Au4Be3 (space group I4/mmm, No. 139)
functional: r2SCAN meta-GGA
occupation n_5d per Au atom: 9.6
E_F-referenced center of mass of the occupied Au 5d partial DOS: -5.35 eV

ScCoC (space group C2/m)
functional: r2SCAN meta-GGA
occupation n_3d per Sc atom: 1.9
E_F-referenced center of mass of the occupied Sc 3d partial DOS: -2.45 eV
occupation n_3d per Co atom: 7.8
E_F-referenced center of mass of the occupied Co 3d partial DOS: -2.29 eV
occupation n_2p per C atom: 3.4
E_F-referenced center of mass of the occupied C 2p partial DOS: -4.40 eV